Computed values

compound, space group, functional, ε1 at 633 nm, imaginary relative permittivity (2nk) at 633 nm
Ca2Cu4InGa3, P-4m2, r²SCAN, -13, 16
CaLaPt, Amm2, r²SCAN, -6.2, 12
ScRhPtCu, Pmmm, r²SCAN, 5.8, 30
Li2Sr3In, P-3m1, r²SCAN, -1.4, 8.2
Ti4CoRh3, P4/mmm, r²SCAN, 2.7, 16
Sc2Ru5AlB2, P4/mbm, r²SCAN, -0.60, 12
Hf4Ni2Al5, P2/m, r²SCAN, 1.5, 23
Ti4SiN2S, P-6m2, r²SCAN, -5.0, 22
Ir7Sn4B3, P6_3/m, r²SCAN, 5.5, 14
Ba3Ni4Ga2, C2/m, r²SCAN, -1.7, 14
CuIn4SnS8, R3m, r²SCAN, 7.4, 2.2
Pd8AuZn2, C2/m, r²SCAN, -10, 19
InTa3S6, P63/mcm, r²SCAN, 8.6, 1.1
Mn5B6, Cmmm, r²SCAN, 1.2, 20
LaNb2O6, C2/m, r²SCAN, 4.3, 2.5
TiIrZn, Cmcm, r²SCAN, 7.5, 18
Ba3Au3As2, Cmcm, r2SCAN+rVV10, 8.7, 13
Y3Zr2NbN6, C2/m, r²SCAN, -7.2, 3.8
Ba2Pt4AgAs3, P-4m2, r²SCAN, 2.9, 15
Mg4Pt2Zn, R-3m, r²SCAN, -16, 16
YScPdAu, Amm2, r²SCAN, -4.4, 15
TaPtGe, Pnma, r²SCAN, 5.9, 18
CrFeB2, Amm2, r²SCAN, 3.5, 25
Ti6PdC4, Cmcm, r²SCAN, 4.9, 15
Sr2Ir5B4, Fmmm, r²SCAN, 7.8, 19
SrCuZn, P-6m2, r²SCAN, -12, 9.1
YAlSn2, P4/mmm, r²SCAN, -16, 22
Ca2PdCu4As3, P-4m2, r²SCAN, 5.1, 17
Rh2AsTe, P4mm, r2SCAN+rVV10, 16, 15
ScZrIrAg, F-43m, r²SCAN, -0.46, 10
LaTiAs2, R-3m, r²SCAN, 9.7, 14
La5Mg4Zn4, I4/m, r²SCAN, -7.5, 20